DFT results

According to PET-OMAD-S (machine-learned potential), a V_Be[0] center (12-fold site) in Be-Cu-Al compound Be4CuAl in Cm (-4.5% biaxial (110) strain, 36-atom supercell, elemental reference states) has a formation enthalpy of 0.27 eV.
At the DFT-LDA level, the (100) facet of tantalum manganese germanide (TaMnGe4) in C2/m (4.1 Å slab) shows a work function Φ of 4.70 eV.
At the AM05 level, a Mn_Ni center in Ru-Ni compound Ru3Ni in P-6m2 (biaxial ε_∥ = +1% on (0001), doping level 1/9) shows a D(E) averaged from about 0.4 eV below to about 0.4 eV above E_F of 1.067 states/eV per atom, a spin polarization ratio near the Fermi energy of -1.52 %, a total spin moment m_s of the cell of 3.44 μ_B and a maximum site-projected spin moment of 2.798 μ_B.
According to revPBE, pyrite PdSe2 has a D(E) averaged from about 0.4 eV below to about 0.4 eV above E_F of 0.580 states/eV per atom.
At the GGA-PBEsol level, a N_O center (site 3 of 3) in tantalum oxide (Ta2O5) in Cmmm (+0.8% equibiaxial strain parallel to (001), N doping level 10%) shows a total spin moment m_s of the cell of 1 μ_B and a maximum site-projected spin moment of 0.495 μ_B.
At the GGA-PBEsol level, a Sb_Ge center (site 1 of 5) in ordered Si1.75Ge1.25N4 in P1 (1 of 5 replaced) shows an a-axis length of 5.808 Å, a cell length b of 7.969 Å, a unit-cell parameter c of 8.131 Å, a mean distance between the dopant and its 4 nearest neighbours of 2.064 Å and a relative change in mean atomic volume of 3.056 %.
According to AM05, a N_O center (next to 1 Ti) in barium lead titanium oxide (BaPbTi2O6) in I4mm (1 of 18 replaced) (remark: doubtful) has a total spin moment m_s of the cell of 0.984 μ_B and a maximum site-projected spin moment of 0.529 μ_B.
According to vdW-DF-cx, a V_Sn[0] center in ordered Sn0.125Ge0.875 in P-43m (32 atoms per supercell) has a D(E) averaged from about 0.4 eV below to about 0.4 eV above E_F of 0.255 states/eV per atom.
According to DFT-LDA, the (11-20) surface of ScGaN2 in P3m1 (6.7 Å film) has an electron affinity (EA) of 2.78 eV.
At the PBE+D3(BJ) level, a sheet of MoReS4 in Pmma (1 layer) shows a mean nearest-neighbour (NN) spacing of 2.390 Å, a vertical height h between the lowest and highest atoms of 3.312 Å, an a-axis length of 3.096 Å and a cell length b of 5.484 Å.
At the DFT-LDA level, MoSeTe in P-6m2 shows a computed widest DOS gap near the Fermi level E_F of 0.591 eV and a computed electronic gap between occupied and empty levels of 0.591 eV.
According to HSE06@PBE, the (11-20) facet of lanthanum yttrium oxide (LaYO3) in P3m1 (7.6 Å slab) has a computed band-gap energy of 4.27 eV.
At the GGA-PBE level, the (110) facet of Zr-Pd-Zn compound Zr2PdZn in P4/mmm (4.8 Å slab) shows a work function Φ of 4.32 eV.
At the GGA-PBE level, a Ge_C center in ordered Hf0.5Zr0.5C in R-3m (1 of 32 replaced) (remark: doubtful: the k-mesh, or the interpolation on it, may be too coarse) shows a D(E) averaged from about 0.4 eV below to about 0.4 eV above E_F of 0.116 states/eV per atom.
At the r²SCAN level, the Pt-Cu compound PtCu2 in P21/m shows a formation energy of -0.14 eV per atom.
According to GGA-PBE, Cu2S3O12 in R-3 has an a-axis length of 8.264 Å and a unit-cell parameter c of 22.80 Å.